We ran TASK on an O vacancy near the interface of amorphous SiO2 on monolayer MoS2 (7.5 Å into the amorphous SiO2 from interface 1, at a site bonded to 2 Si) (remark: one site in one model; one charge is only metastable; the same calculation in HSE06 missed its lab check) and found that its transition level above valence band of monolayer MoS2 (+1/0) is -1.19 eV.

We ran HSE06+D3(BJ) on an O vacancy near the interface of amorphous Al₂O₃ on monolayer MoS₂ (1.5 Å into the amorphous Al2O3 from interface 1) (remark: one site in one model; one charge is only metastable; includes a wider rearrangement of the stack; a lower structure may be missing; this method missed its lab check) and found that its transition level above valence band of monolayer MoS2 (+2/+1) is 3.48 eV and its transition level above valence band of monolayer MoS2 (+2/0) is 2.86 eV.

When a V_S–2H complex near the a-HfO₂/monolayer MoS₂ interface (1.5 Å into the monolayer MoS2 from interface 1) is calculated with TASK (remark: one site in one model; one charge is only metastable; its depth differs with its charge; the same calculation in HSE06 missed its lab check), the transition level above valence band of monolayer MoS2 (0/-1) is 2.34 eV and the transition level above valence band of monolayer MoS2 (-1/-2) is 2.34 eV.